Calculated properties

Calculations on cubic Laves phase LaRu2 with LDA yield a mass density of 10.56 g/cm^3 and an electronic density of states at the Fermi level N(EF) of 1.25 per eV per atom.

With r²SCAN, we obtain for scheelite-type yttrium arsenate [I41/a, tetragonal] a ΔEf of -2.6 eV atom⁻¹.

With an optimally tuned hybrid (PBE-based), we obtain for TlSbO3 [P-31m, trigonal] a tuned amount of Fock exchange in the short range of 55.1 % and a spatial spread of the Wannier orbital on which the hybrid functional is tuned of 2.39 Å².

With PBE, we obtain for CsSc5AlTe2 [P4/mmm, tetragonal] a net magnetic moment μ of 0.2 Bohr magnetons per atom.

Calculations on BaWS4 [I-4] with r2SCAN+rVV10 yield a mass density of 4.83 g/cm^3, a decomposition energy ΔEd (compound minus competing phases) of 60 meV/atom and a cohesive energy of 5.07 eV atom⁻¹.

Calculations on a crystal of BP with beryllium doping of 10^18.5 per cm³, thermally annealed at 600 °C following 1000 °C growth at anion share 0 under hydrogen at 10^−1 bar with VASP (PBEsol) yield a base-10 logarithm of the hole concentration per cm³ of 18.28 and a thermodynamic supersaturation of -0.334 eV.

With r2SCAN+rVV10, we obtain for Cs2SnBr2Cl4 [I4/mmm, tetragonal] a mass density of 3.98 g/cm^3, a decomposition energy ΔEd (compound minus competing phases) of 4 meV/atom and a cohesive energy of 3.21 eV atom⁻¹.

Calculations on Sc2Co3Si5 [C2/c, monoclinic] with r²SCAN yield an atomic volume of 14 Å³ per atom.

With VASP (PBEsol), we obtain for CuGaSe2 doped to 10^19 cm⁻³ with nitrogen and grown in a hydrogen ambient (10^0 bar, 850 °C, anion share 1, copper share 1) an acceptor ionization energy of 0.0408 eV and a log₁₀ of the concentration of compensating charges in cm⁻³ of 19.69.

With PBE, we obtain for the (111) surface of C15 YRh2 a surface energy γ of 1.8 J m⁻².

With r2SCAN+rVV10, we obtain for the (10-11) surface of ThNi2H2 [P6/mmm] (no spin) a workfunction of 3.7 eV.

Calculations on the (101) surface of LiLuO2 [I41/amd, tetragonal] with r²SCAN yield a surface energy γ of 1.0 J m⁻².

Calculations on HfN on 1.8 nm HfO2 and 0.7 nm SiO2, cap plane with 1 Al and 1 Y, oxygen plane with 3 vacant, contact plane with 4 vacant with our DFT code (LDA) yield a threshold voltage Vth of 0.131 V, a common logarithm of the gate leakage current per unit area of -3.15 A/cm², a metal gate EWF of 4.34 eV and an interfacial work of separation of 7.98 J m⁻².

Calculations on the (0001) surface of NaTa3N4 [P-3m1] with PBE yield a workfunction of 2.3 eV.

Calculations on the (001) surface of ZrGeTe [I4/mmm, tetragonal] with r2SCAN+rVV10 yield a workfunction of 4.9 eV.

Calculations on the (100) surface of cubic K2SnCl6 [Fm-3m] with r2SCAN+rVV10 (remark: perhaps lowered by a distortion) yield a surface energy γ of 0.3 J m⁻².

With r2SCAN+rVV10, we obtain for KYTe2 [R-3m, rhombohedral] a ΔEf of -1.7 eV atom⁻¹.

Calculations on SnGeO3 [P-31c, trigonal] with HSE06+D3 yield a net magnetic moment μ of 0.0 Bohr magnetons per atom.

With r²SCAN, we obtain for SrNiC2 [Amm2] a mass density of 5.04 g/cm^3, a decomposition energy ΔEd (compound minus competing phases) of -48 meV/atom and a cohesive energy of 5.61 eV atom⁻¹.

Calculations on YbGaSiH [P3m1] with r²SCAN yield a ΔEf of -0.5 eV atom⁻¹.

Calculations on Na2CaCl4 [Imma, orthorhombic] with r2SCAN+rVV10 yield a mass density of 2.02 g/cm^3, a decomposition energy ΔEd (compound minus competing phases) of 33 meV/atom and a cohesive energy of 3.79 eV atom⁻¹.

Calculations on BP with 40% BAs, doped with 10^18.92 cm⁻³ Be, grown at 900 °C with anion share 0.5 and 10^−3 bar of hydrogen, annealed at 575 °C with VASP (PBEsol with hybrid band edges) (remark: in holes, at the solubility limit) yield a log10 of the doping limit per cubic centimeter of 18.47.

With our DFT code (PBE), we obtain for MgZn2CdSe4 on +0%-strained Ga2In2PAs3 (cation first) (remark: positive if it keeps its carrier in the second material) a VB offset of 1.24 eV and a conduction band offset (CBO) of -0.0242 eV.

Calculations on threefold-coordinated F in 4 nm HfO2 on 1.22 nm SiO2 with a +0.2 V dipole with VASP (PBEsol, Makov-Payne) yield an E_bind of 0.000 eV, a log10 of the threshold voltage shift in mV of -0.0598, a log₁₀ JG (A cm⁻²) of -4.36 and a common logarithm of the RTN level in µV of 2.47.